First-principles data

HSE predicts that an O vacancy with added NH near the interface of orthorhombic HfO2(100) on amorphous SiO2 (0.7 Å into the orthorhombic HfO2 from interface 1) (remark: one site in one model; a lower state of another sort isn't counted; not checked against measurements) has a binding energy (positive if bound) relative to a free NH radical (Fermi level at mid-gap of orthorhombic HfO2) of 3.29 eV.
HSE predicts that an O vacancy with added NH near the interface of SiO2 on the polar faces of 4H-SiC (model 3) (0.8 Å from interface 1 on the amorphous SiO$_{2}$ side, Si-face (0001) 4H-SiC/SiO$_{2}$ interface) (remark: one site in one model; not checked against measurements) has a NH binding energy (positive = bound) vs. the free radical, charge state 0 before and after of 5.17 eV, a binding energy (positive if bound) relative to a free NH radical (Fermi level at the VBM of 4H-SiC) of 5.17 eV, a binding energy (positive if bound) relative to a free NH radical (Fermi level at mid-gap of 4H-SiC) of 5.17 eV and a binding energy (positive if bound) relative to a free NH radical (Fermi level at the CBM of 4H-SiC) of 5.17 eV.
HISS predicts that an O vacancy complexed with NH near the a-SiO$_{2}$/β-Ga$_{2}$O$_{3}$(-201) heterointerface (1.0 Å from interface 1 on the β-Ga$_{2}$O$_{3}$ side) (remark: one site in one model; the passivant doesn't stay bonded at the defect; not checked against measurements) has a NH binding energy (positive = bound) vs. the free radical, charge state +1 before and after of 4.92 eV and a binding energy (positive if bound) relative to a free NH radical (Fermi level at the VBM of β-Ga2O3) of 1.63 eV.